DFT results

* Ba2NiRuO6 [R-3m]: r2SCAN+U plasma frequency ω_p 0.75 eV, square root of the mean-square Fermi velocity 0.65 ×10⁵ m/s, ρ_0λ product 63.7 ×10⁻¹⁶ Ω m², minimum plasma frequency 0.68 eV, ω_p,max 0.85 eV, ρ_0λ along the best axis 50.4 ×10⁻¹⁶ Ω m²
* ScPd7Sb2 [I4/mmm]: r2SCAN average interband ε₂ between 800 and 2500 nm 30
* Rb2LiNiCl6 [P-3m1]: r2SCAN+U+rVV10 mean Bader effective charge Q_B of Rb 0.88 e, mean Bader effective charge Q_B of Li 0.90 e, mean Bader effective charge Q_B of Ni 1.16 e, mean Bader effective charge Q_B of Cl -0.64 e
* Ba2Au3Al4Si [P-4m2]: r2SCAN σ_abs/V for a small spherical nanoparticle in water at λ = 400–700 nm 20 μm²/μm³, σ_abs/V for a small spherical nanoparticle in water at λ = 700–1350 nm 5.6 μm²/μm³
* SbTe2Se6 [C2/m]: r2SCAN+rVV10 mean Bader effective charge Q_B of Sb 1.07 e, mean Bader effective charge Q_B of Te 0.88 e, mean Bader effective charge Q_B of Se -0.47 e
* La2ScCu2 [P4/mbm]: r2SCAN plasma frequency ω_p 2.84 eV, square root of the mean-square Fermi velocity 2.73 ×10⁵ m/s, ρ_0λ product 17.7 ×10⁻¹⁶ Ω m², minimum plasma frequency 2.77 eV, ω_p,max 2.98 eV, ρ_0λ along the best axis 15.5 ×10⁻¹⁶ Ω m²
* La3SnO [Imm2]: r2SCAN+rVV10 net spin moment μ_S from a spin-orbit calculation 0.29 μB per formula unit
* YScCu3 [Cmcm]: r2SCAN 11 component of the elastic stiffness tensor in Voigt notation 97.3 GPa, 12 component of the elastic stiffness tensor in Voigt notation 65.1 GPa, 13 component of the elastic stiffness tensor in Voigt notation 69.1 GPa, 22 component of the elastic stiffness tensor in Voigt notation 134 GPa, 23 component of the elastic stiffness tensor in Voigt notation 93.2 GPa, 33 component of the elastic stiffness tensor in Voigt notation 130 GPa
* Ba3Au [P4/mmm]: r2SCAN DOS(E_F) (with SOC) 0.75 per eV per atom
* ScPuF6 [Fm-3m]: r2SCAN spontaneous magnetization 0.36 T
* Fe5CoRh2 [I4/mmm]: r2SCAN Fe 3d partial density of states at the Fermi level per eV per Fe atom 0.18, Co 3d partial density of states at the Fermi level per eV per Co atom 0.070, Rh 4d partial density of states at the Fermi level per eV per Rh atom 0.11
* BaCu4P10 [R3m]: r2SCAN dE_g/dP -22.8 meV/GPa, calculated volume deformation potential of the band gap a_V 1.88 eV, calculated change in the smallest direct energy gap per unit volumetric strain 1.88 eV, B 82.2 GPa
* SrMgVF6 [P-31c]: r2SCAN+U electron effective mass 0.56 m0
* CaLa5Ir4 [C2/m]: r2SCAN first-neighbor distance r(La–Ir) 2.82 Å, first-neighbor distance r(Ca–Ir) 3.18 Å
* NaRuH2Cl8 [C2/m]: r2SCAN+rVV10 distance to the convex hull 7 meV/atom, atomization energy per atom 2.83 eV/atom, density 2.54 g cm⁻³
* PtRh5Te8 [F-43m]: r2SCAN platinum 5d occupation number per atom 9.1, platinum 5d band centre (filled states only, Fermi level at zero) -3.15 eV, rhodium 4d occupation number per atom 8.4, rhodium 4d band centre (filled states only, Fermi level at zero) -2.58 eV, tellurium 5s occupation number per atom 1.8, tellurium 5s band centre (filled states only, Fermi level at zero) -11.83 eV